Simulation summary

crystal	space group	theory	result	experiment
RbCdBrCl2	P4/mbm	DD-RSH-CAM with spin-orbit coupling	calculated bandgap 4.85 eV	-
Th<sub>6</sub>RuSb<sub>2</sub>	P-62m	DFT-r2SCAN	heat of formation -0.66 eV atom⁻¹	-
Ba2Pt4CuSb3	P-4m2	DFT-r2SCAN	heat of formation -0.80 eV atom⁻¹	-
Bi<sub>2</sub>O<sub>3</sub> (bismuth sesquioxide)	P-42<sub>1</sub>c	DFT-r2SCAN	density 8.87 g/cm³; energy relative to competing phases 10 meV/atom; E<sub>coh</sub> 3.86 eV atom⁻¹	density 9.14 g/cm³ (β, tetragonal); Bi2O3 (P21/c): cohesive energy 3.5977 eV per atom (298 K, standard enthalpy of atomisation)